Calculated properties

1. TiAuZnSn (Pmmm, #47): r2SCAN formation energy -0.3 eV per atom
2. BaSrCu (I4mm, #107): HSE06 bulk modulus 16 GPa
3. Ca2Pt3Si (R-3m): MACE-MPA-0 (machine-learned potential) bulk modulus 121 GPa
4. ZrZnIn$_{2}$ (P4/mmm, #123): PET-OMat-S (machine-learned potential) C$_{44}$ 47.85 GPa, ν$_{H}$ 0.266, isotropic aggregate V$_{P}$ 4.226 km s⁻¹, polycrystalline shear wave velocity 2.388 km s⁻¹, Θ$_{D}$ (elastic) 289.0 K
5. ZrAu$_{6}$Al (P4/mmm, #123): PBEsol formation energy -0.3 eV per atom
6. PdCu$_{4}$Sb (F$\bar{4}$3m, #216): HSE06 bulk modulus 120 GPa
7. LaIrCuZn (R3m, #160), fixed SrIrCuZn cell: HSE06 mean density of states in a window of roughly ±0.2 eV centred on E$_{F}$ 0.356 states/eV per atom, average band velocity magnitude at E$_{F}$ 5.426 10⁵ m/s
8. MgCu$_{2}$SiSeTe$_{3}$ (Cm, #8), +2.25% equibiaxial strain in (001): HSE06 computed band gap 1.5 eV
9. Zr$_{2}$Ti$_{3}$MoC$_{6}$ (P4/mmm, #123): r2SCAN+SOC formation energy -0.8 eV per atom
10. LiAgAl$_{2}$Te$_{3}$Se (Cm, #8): PBEsol isotropic aggregate V$_{P}$ 3.627 km s⁻¹, polycrystalline shear wave velocity 1.809 km s⁻¹, Θ$_{D}$ (elastic) 199.7 K
11. Cs$_{2}$CaCl$_{2}$I$_{2}$ (I4/mmm, #139): r2SCAN cell volume per atom 41 Å^3/atom
12. MoNb$_{2}$TaC$_{4}$ (Pmm2, #25): PBEsol formation energy -0.5 eV per atom
13. Sc$_{3}$S$_{2}$ (R$\bar{3}$m, #166): LDA bulk modulus 98 GPa
14. NaLiTe (F$\bar{4}$3m, #216): PBEsol formation energy -0.9 eV per atom
15. CdSbI (P2$_{1}$/m, #11): PET-OMAD-S+D3(BJ) (machine-learned potential) (remark: doubtful; without LO-TO splitting) highest phonon wavenumber at q = 0 (without LO–TO splitting) 191 cm-1
16. CsZn2BO3Cl2 (R32), -1.5% biaxial strain in the (0001) plane, other dimensions held: r2SCAN (remark: without LO-TO splitting) highest phonon wavenumber at q = 0 (without LO–TO splitting) 1286 cm-1
17. CdSc$_{3}$O (Pm$\bar{3}$m, #221): PBEsol cell volume per atom 17 Å^3/atom
18. RuNO2F6 (Cmmm): r2SCANh computed band gap 3.2 eV
19. NbFeAs (F$\bar{4}$3m, #216): revTPSS formation energy -0.5 eV per atom
20. LaTeO$_{3}$F (P$\bar{1}$, #2), uniaxially strained by +0.5% along [100]: r2SCAN (remark: without LO-TO splitting) highest phonon wavenumber at q = 0 (without LO–TO splitting) 788 cm-1
21. In$_{3}$Sb$_{2}$ (P$\bar{3}$m1, #164): WC mean density of states in a window of roughly ±0.2 eV centred on E$_{F}$ 0.365 states/eV per atom
22. Nb$_{3}$SeTe$_{8}$ (C2/m, #12): rVV10 cell volume per atom 29 Å^3/atom
23. ScAgIn (Amm2, #38): PBEsol bulk modulus 85 GPa
24. ZrTiS4Br4 (C2): vdW-DF-C09 cell volume per atom 24 Å^3/atom
25. NbPd$_{2}$ (Immm, #71), at 2 GPa: r2SCAN maximum distance from Pd to its first-shell neighbors 2.816 angstrom, volume change -0.930 %
26. CoRh$_{2}$Pd (I$\bar{4}$m2, #119): LDA net magnetic moment μ 0.6 Bohr magnetons per atom
27. MgScCu2 (Fm-3m): revTPSS mean density of states in a window of roughly ±0.2 eV centred on E$_{F}$ 0.675 states/eV per atom, average band velocity magnitude at E$_{F}$ 4.980 10⁵ m/s
28. Ga$_{4}$N$_{3}$As (P3m1, #156), -1.5% equibiaxial strain in (10$\bar{1}$0): PBEsol dimensionless electron–phonon coupling λ$_{el}$-ph 0.327, mean free path of electrons at 300 K 13.27 nm
29. FePt$_{2}$Ni (P4/mmm, #123), +1% (001) biaxial strain, out-of-plane dimension fixed: EAM (force field) elastic strain energy 3.584 meV per atom, average of the two in-plane principal stresses (tension taken as positive) 4.436 GPa
30. Ta$_{5}$Cr (P$\bar{3}$m1, #164): r2SCAN (remark: without LO-TO splitting) highest phonon wavenumber at q = 0 (without LO–TO splitting) 214 cm-1
31. Ba$_{2}$N (dibarium nitride) (P4/nmm, #129), fixed Ba$_{2}$O cell: r2SCAN lowest ω$_{opt}$(Γ) (< 0 if imaginary) 16.97 cm-1
32. rock-salt titanium(III) nitride, +0.5% equibiaxial strain in (001): optPBE-vdW mean density of states in a window of roughly ±0.2 eV centred on E$_{F}$ 0.444 states/eV per atom, average band velocity magnitude at E$_{F}$ 6.708 10⁵ m/s, direction-averaged ω$_{p}$ 7.442 eV, bare in-plane plasma frequency ω$_{p}$,ab 7.415 eV, intraband plasma energy for polarisation parallel to the c axis 7.497 eV, bulk resistivity × MFP, directional mean 6.166 10⁻¹⁶ Ω m²; vs experimental value: unstrained TiN (Fm-3m): plasma energy 7 eV